Compound, Case, Theory, Remark, Initial-state part of the S 2p3/2 shift (relative to S bonded to O and 2 Cl in gaseous SOCl2) [eV]
OH-terminated amorphous HfO2 (6.7 OH nm⁻²), "S atom (bonded to O and 2 Cl) of intact adsorbed SOCl2, adsorbed at a surface density of 0.84 × 10¹⁴ per cm²", r2SCAN ΔSCF on r2SCAN+rVV10 geometries, "not checked against measurements; one small patch, and a learned potential made the glass; at best metastable, as a reacted form is lower", -0.05